Simulation summary

compound	space group	case	method	reflectance at 589 nm [%]	refractive index at 589 nm	extinction coefficient at 589 nm	refractive index at 193 nm	extinction coefficient at 193 nm
Ti2VSi2	P4/mbm	-	PBEsol	52.33	3.488	3.021	1.948	2.328
nickel thallium arsenide (Ni5TlAs)	P4/mmm, No. 123	in the Ni5AlAs lattice	PBEsol	62.53	2.238	3.661	1.961	1.623